Simulation summary

Calculations on Au2Cu3In in P-62m with HSE03 yield a D(E) averaged from about 0.2 eV below to about 0.2 eV above EF of 0.290 states/eV per atom.
Calculations on the (010) surface of CdHgZn2Te4 in Cm (11.1 Å film) with GGA-PBEsol yield an ionization energy of 5.2 eV.
With LDA, we obtain for a (100) slab of BaPdGeSi2 in I4mm (4.4 Å film) a computed Eg of 0.0 eV.
Calculations on a (10-10) slab of Y3NiGa3Si2 in P-62m (17.6 Å film) with GGA-PBEsol yield a vacuum work function of 3.1 eV.
With GGA-PBEsol, we obtain for VMnGa in I4mm a C13 of 143.9 GPa, a C33 of 285.5 GPa, a C44 of 93.22 GPa, a Poisson's ratio from the Hill-averaged bulk and shear moduli of 0.298, a polycrystalline longitudinal elastic wave velocity vl of 6.416 km s⁻¹ and an aggregate shear-wave velocity VS of 3.441 km s⁻¹.
Calculations on a neutral vanadium monovacancy in VIr7 in Fm-3m (32-atom cell, Ir-rich) with GGA-PBEsol (remark: doubtful) yield an energy of formation of 1.3 eV.
With r2SCAN+D3(BJ), we obtain for Bi2Sb4Se4Te5 in P1 a lattice parameter a of 4.211 Å, a lattice parameter b of 10.39 Å and a lattice parameter c of 11.13 Å.
With GGA-PBEsol, we obtain for a (001) surface slab of Mg4PdBi (about 10 Å thick (on the ordered crystal's own axes), with Zn for the outermost Mg) a mean nearest-neighbour distance of 2.692 Å, a thickness between the outermost atoms of 8.316 Å and a substituent–host NN distance in the slab of 2.621 Å.